Computed values

HfIrSi (space group Pnma) was studied in DFT-HSE06, where its bulk modulus equals 230 GPa. Mg4RuCu3 (space group No. 123) was studied in SevenNet-0 (machine-learned potential), where its bulk modulus equals 88 GPa. Mn2Zr2CGe2 (space group No. 139) was studied in SevenNet-l3i5 (machine-learned potential), where its bulk modulus equals 105 GPa. Within PET-MAD-S 1.6 (machine-learned potential), HfZrIn6 (space group P4/mmm) is found to have a bulk modulus of 76 GPa. Within DFT-PBEsol, Mn5Fe (space group Cmmm) (remark: doubtful: the run may have ended in a false, metastable or unconverged electronic or spin state) is found to have a bulk modulus of 200 GPa. Within MACE-MPA-0 (machine-learned potential), HfBi2Sb (space group No. 36) is found to have a bulk modulus of 72 GPa. Within DFT-PBEsol, WPt6Ti5 (space group No. 65) is found to have a bulk modulus of 233 GPa. Within DFT-r2SCAN, AlO (space group P41212) (on the lattice of GaO) is found to have a bulk modulus of 83 GPa. MnFe4Pt2Ni (space group Pm) was studied in MACE-MPA-0 (machine-learned potential), where its bulk modulus equals 169 GPa. Within DFT-PBEsol, Na2HgSnSe4 (space group No. 121) is found to have a bulk modulus of 27 GPa. Within DFT-r2SCAN, KCdInCl6 (space group No. 149) (constrained to the RbCdInCl6 lattice) is found to have a bulk modulus of 12 GPa. Within PET-MAD-S 1.6 (machine-learned potential), In3Ga2AsSb4 (space group No. 44) is found to have a bulk modulus of 47 GPa. Within DFT-r2SCAN, Ir7Co (space group I4/mmm) is found to have a bulk modulus of 348 GPa. Within DFT-PBEsol, perovskite strontium molybdate(IV) (space group No. 221) is found to have a bulk modulus of 202 GPa. Within DFT-HSE06, FeCo2Zn (space group No. 225) is found to have a bulk modulus of 122 GPa. Experimentally, CuAlSe2 (I-42d) has a bulk modulus of 84 GPa (chalcopyrite). Within DFT-PBEsol, chalcopyrite copper aluminum diselenide is found to have a bulk modulus of 74 GPa.